Simulation summary

Ti2S3Te [P3m1] | LDA | enthalpy of formation: -1.29 eV/atom
CsNa4LiBi2 [P3m1] | optPBE-vdW (remark: doubtful: it includes the strain energy of another functional's geometry) | enthalpy of formation: -0.39 eV/atom
TiWAl6 [C2/m] | vdW-DF-C09 (remark: doubtful: it includes the strain energy of another functional's geometry) | enthalpy of formation: -0.28 eV/atom
Na2MnI6 [Fm-3m] | optB86b-vdW (remark: doubtful: it includes the strain energy of another functional's geometry) | enthalpy of formation: -0.93 eV/atom
Mg5SSeTe3 [R3m] | LDA (remark: doubtful: it includes the strain energy of another functional's geometry) | enthalpy of formation: -1.03 eV/atom
Ta5Cd2C3 [R-3m] | GGA-PBEsol | enthalpy of formation: -0.44 eV/atom
Hf3SnSe8 [R-3m] | r2SCAN+D3(BJ) | enthalpy of formation: -1.24 eV/atom
CdBiSeS [R3m] | r²SCAN | enthalpy of formation: -0.34 eV/atom
Pb4Cd4S7Se [P3m1] | MACE-MPA-0 (machine-learned potential) | enthalpy of formation: -0.50 eV/atom
Mo2Ir3Zn [P4/mmm] | vdW-DF-cx (remark: doubtful: it includes the strain energy of another functional's geometry) | enthalpy of formation: -0.33 eV/atom
CaFeRhP2 [F222], chemically ordered, F222 | PET-OMat-S (machine-learned potential) | enthalpy of formation: -0.91 eV/atom
AgScInAl [Pmmm] | r²SCAN | enthalpy of formation: -0.33 eV/atom